A (100) surface slab of AsIn3PSb (thickness ≈ 9 Å, indexed as {100} in the underlying tetragonal cell, N substituted for the outermost As) was studied in revPBE, where its computed E_gap equals 0.0 eV.
Within GGA-PBEsol, the (11-20) surface plane of Ge2HfSn (R3m) (8.7-Å-thick slab) (remark: doubtful: the cells may differ in a second way, such as a distortion that only some of them made, so their differences needn't come from the stated change) is found to have a computed E_gap of 0.0 eV.